formula; system; functional; remark; highest harmonic vibrational frequency of the defect atoms (host fixed) [cm⁻¹]; Bader charge on that F atom [e]
substitutional fluorine impurity (F_O) in an amorphous oxide of Ga and Zn in the atomic ratio 1:2; charge -1, as a fluoride ion, with two electrons trapped near it, with F bonded to Ga at 1.87 Å, Zn at 2.16 Å, Zn at 2.28 Å; r²SCAN; a learned potential made the glass; 452; -0.81